Simulation summary

InI (indium monoiodide) (Cmcm)
functional: DFT-LDA
remark: doubtful
harmonic mean of the directional hole effective masses: 0.198 m0

AlAsGaP (Pmm2), 2/2 SL
functional: r2SCAN meta-GGA
average volume per atom: 21.5 Å^3/atom

ordered Si0.75Sn0.25 (P3m1)
functional: MACE-MPA-0 (machine-learned potential)
ΔH_f: 0.13 eV atom⁻¹

SSeZr, 2D slab, 2L, parallel, top-layer Se over bottom-layer Zr
functional: DFT-LDA
remark: doubtful
ionisation energy: 5.75 eV

In2MnNi (P4/mmm)
functional: DFT (PBE)
average DOS within approximately ±0.4 eV of the Fermi level: 0.579 states/eV per atom
spin polarisation near the Fermi level: -19.83 %
largest atomic spin magnetic moment: 3.277 μB

FeNiSeTe (P3m1), 1/1 SL
functional: PET-OMat-S (machine-learned potential)
average volume per atom: 17.7 Å^3/atom

Ag4GeLi2Sn (P4/mmm), 1/1 SL
functional: RPBE
calculated E_gap: 0.00 eV

Cu2GaInO4 (P-6m2), 2/2 SL
functional: MACE-MPA-0 (machine-learned potential)
average volume per atom: 13.0 Å^3/atom

GeSi3Ta2Ti2 (Pm)
functional: PET-MAD-S 1.6 (machine-learned potential)
bulk modulus B_0: 147 GPa

NbO8TaY2 (P-1), 2/2 SL
functional: MACE-MPA-0 (machine-learned potential)
isotropic shear modulus μ (Hill approximation): 61.17 GPa
Hill-averaged Young's modulus: 159.8 GPa
Voigt-Reuss-Hill Poisson ratio ν_VRH: 0.306
isotropic aggregate V_P: 5.896 km s⁻¹
isotropic aggregate V_S: 3.114 km s⁻¹
Θ_D (elastic): 444.1 K

Li2TaNbO6 (R3), 1 + 1 superlattice
functional: DFT (PBEsol)
remark: doubtful
average electron effective mass: 1.22 m0

MoS2 (molybdenum(IV) sulfide), 2D slab, 2L, θ = 0°, S-over-hollow registry
functional: HSEsol
remark: doubtful
electron affinity: 4.02 eV

HfGeO4 (hafnium germanate) (Cmmm)
functional: SevenNet-l3i5 (machine-learned potential)
Θ_D (elastic): 551.3 K

Be4CuMg (F-43m)
functional: SevenNet-0 (machine-learned potential)
ΔH_f: -0.03 eV atom⁻¹

NbS2 (niobium disulphide), 2D slab, bilayer, one layer rotated by 180°, S directly above Nb
functional: PBE+D3(BJ)
average DOS within approximately ±0.2 eV of the Fermi level: 0.851 states/eV per atom
interlayer binding energy E_b of the two sheets: 0.501 J m⁻²

GePbSiSn (P-4m2), 2/2 SL
functional: DFT (PBE)
remark: doubtful: it includes the strain energy of another functional's geometry
ΔH_f: 0.24 eV atom⁻¹

Cl3CsIn (Fm-3m)
functional: SCAN
harmonic mean of the directional hole effective masses: 0.711 m0

Ga2AlInN2As2 (P3m1), 3 + 3 superlattice
functional: DFT (PBEsol)
average volume per atom: 17.5 Å^3/atom

HfN3NbZr (P3m1)
functional: RPBE
remark: doubtful: it includes the strain energy of another functional's geometry
ΔH_f: -1.30 eV atom⁻¹

V6NiSi (Pm-3), 1 + 1 superlattice
functional: DFT (PBEsol)
ΔH_f: -0.31 eV atom⁻¹

TiSe2, sheet, two layers, parallel, Se over Se
functional: PBE+D3(BJ)
ionisation energy: 5.95 eV

PtSSe, 2D slab, 2L, parallel orientation, Se eclipsing Se
functional: HSE06 hybrid DFT
calculated minimum direct energy gap: 1.461 eV

Ge2PdPt (Pmn21)
functional: optB88-vdW
average DOS within approximately ±0.4 eV of the Fermi level: 0.307 states/eV per atom

MoSe2 (molybdenum(IV) selenide), 2D slab
functional: PBE+D3(BJ)
ionisation energy: 5.29 eV